Relaxed structures from a DFT study of Sc on Zr's site next to Sc on Zr's site in ZrO2 (P21/c)

They can include metastable forms, forms that only their symmetry keeps from distorting, and reference structures, such as a clean host or a free molecule. Many lattices were held, and may come from another functional. Learned potentials proposed many of the starting structures, and made any amorphous part.

A supercell with the defect (96 O, 2 Sc and 46 Zr atoms, charge -1, net moment 1 μB), relaxed in HSE06:
144
Lattice="-4.2917 -10.4497 -5.2508 4.2917 -10.4497 5.2508 -11.1685 5.2249 5.2802" pbc="T T T"
Zr -3.394 -10.227 -3.741
O -4.953 -9.109 -2.739
O -4.497 -11.779 -2.498
O -4.492 -6.567 -2.498
O -2.628 -14.781 -1.826
O -7.773 -9.543 -1.82
O -2.615 -9.547 -1.84
O -2.615 -4.326 -1.834
Zr -6.065 -10.666 -1.518
Zr -6.053 -5.446 -1.525
Zr -3.825 -13.281 -1.105
Zr -8.969 -8.058 -1.083
Zr -3.81 -8.058 -1.097
O -2.085 -17.408 -0.808
O -7.264 -12.159 -0.773
O -2.109 -12.165 -0.795
O -12.395 -6.954 -0.778
O -7.257 -6.934 -0.78
O -2.098 -6.945 -0.781
O -0.194 -19.637 -0.1
O -5.384 -14.393 -0.119
O -0.235 -14.41 -0.127
O -10.53 -9.185 -0.102
O -5.379 -9.174 -0.112
O -0.216 -9.192 -0.135
O -10.522 -3.956 -0.107
O -0.228 -3.968 -0.126
O -5.374 -3.949 -0.118
O -4.928 -11.714 0.133
O -10.075 -6.493 0.146
O -4.927 -6.491 0.129
O -3.055 -13.955 0.796
O -8.201 -8.731 0.811
O -3.044 -8.74 0.799
O -13.332 -3.52 0.817
O -8.198 -3.506 0.813
O -3.039 -3.512 0.79
Zr -1.352 -18.092 1.071
Zr -6.495 -12.841 1.112
Zr -1.35 -12.844 1.104
Zr -11.649 -7.62 1.122
Zr -6.49 -7.612 1.112
Zr -1.324 -7.625 1.131
Zr -11.645 -2.391 1.12
Zr -6.486 -2.383 1.108
Zr -1.339 -2.36 1.085
Zr -4.245 -15.452 1.534
Zr 0.903 -15.457 1.522
Zr 0.894 -10.266 1.49
Zr -9.4 -10.228 1.547
Zr -4.241 -10.226 1.537
Zr -9.399 -5.002 1.546
Zr -4.244 -4.996 1.528
Zr 0.898 -5.007 1.532
Zr -4.247 0.245 1.522
O -2.532 -16.57 1.831
O -2.532 -11.349 1.842
O -2.554 -6.133 1.84
O -7.687 -11.345 1.851
O -12.836 -6.12 1.854
O -7.689 -6.117 1.85
O -7.691 -0.896 1.853
O -2.546 -0.9 1.858
O -5.805 -14.33 2.515
O -0.655 -14.321 2.501
O -10.958 -9.103 2.524
O -5.811 -9.105 2.514
O -0.643 -9.134 2.495
O -10.959 -3.881 2.523
O -5.816 -3.883 2.513
O -0.661 -3.862 2.503
O -5.816 1.346 2.529
O -0.233 -6.54 2.739
O -5.35 -17.019 2.764
O -10.509 -11.792 2.775
O -5.356 -11.792 2.766
O -0.182 -11.773 2.754
O -10.509 -6.568 2.772
O -5.362 -6.569 2.759
O -10.509 -1.35 2.781
O -5.365 -1.346 2.766
O -8.626 -14.782 3.443
O -3.473 -14.774 3.428
O -8.631 -9.556 3.436
O -3.482 -9.549 3.429
O 1.727 -9.515 3.433
O -3.484 -4.319 3.418
O -8.637 0.884 3.443
O -8.642 -4.334 3.459
Zr -6.921 -15.898 3.741
Zr -6.923 -10.677 3.748
Zr -1.748 -10.635 3.74
Zr -12.084 -5.45 3.739
Zr -6.924 -5.448 3.746
Zr -1.772 -5.445 3.726
Zr -6.927 -0.227 3.746
Zr -12.09 -10.689 3.759
Zr -12.079 -0.226 3.758
Zr -9.842 -13.3 4.183
Zr -4.664 -13.279 4.167
Zr 0.507 -13.264 4.159
Zr -9.831 -8.07 4.172
Zr -4.684 -8.057 4.166
Sc 0.415 -7.951 4.221
Zr -9.833 -2.828 4.182
Zr -4.679 -2.835 4.166
Zr -9.835 2.393 4.176
O -8.116 -12.167 4.481
O -2.959 -12.156 4.471
O 2.173 -12.121 4.476
O -8.122 -6.945 4.475
O -2.977 -6.936 4.469
O -8.117 -1.734 4.489
O -6.243 -9.185 5.143
O -6.246 -3.955 5.147
O -1.128 -9.175 5.157
O -10.932 -11.721 5.403
O -5.783 -11.72 5.397
O -0.629 -11.709 5.382
O -10.951 -6.506 5.392
O -5.795 -6.49 5.384
O -0.657 -6.467 5.391
O -10.935 -1.283 5.408
O -5.789 -1.27 5.398
O -10.9 3.921 5.415
O 1.241 -8.751 6.043
O -9.069 -8.744 6.062
O -3.924 -8.725 6.066
O -9.076 -3.505 6.136
O -3.912 -3.51 6.058
O -9.061 1.711 6.073
Zr -7.367 -7.598 6.388
Zr -2.199 -7.621 6.359
Zr -7.344 -2.393 6.395
Zr -5.111 -10.222 6.798
Zr -5.114 -5.011 6.805
O -8.55 -11.351 7.114
O -8.558 -6.133 7.103
O -3.386 -6.112 7.097
O -8.542 -0.885 7.103
O -6.68 -9.115 7.778
O -6.658 -3.873 7.779
O -6.172 -6.593 8.002
Sc -7.682 -5.496 9
